Computed values

formula	space group	theory	formation energy per atom [eV/atom]
Mn$_4$NiIr$_2$Ga	I$\bar{4}$m2	DFT (r2SCAN)	-0.39
Cr$_2$SiO$_4$	I$\bar{4}$2m	r²SCAN+U	-2.31
Sc$_4$Ni$_2$Tl$_5$	P2/m	DFT (r2SCAN)	-0.34
Sr3RuSb3	Cmce	DFT (r2SCAN)	-0.84
FrRb$_3$O	Pm$\bar{3}$m	DFT (r2SCAN)	-0.38
CaY$_2$OTe$_3$	Imm2	r²SCAN+rVV10	-2.15
V$_2$CrB$_5$	Cmcm	DFT (r2SCAN)	-0.69
K$_8$Pb$_2$O$_7$(O$_2$)	P1	DFT (r2SCAN)	-1.31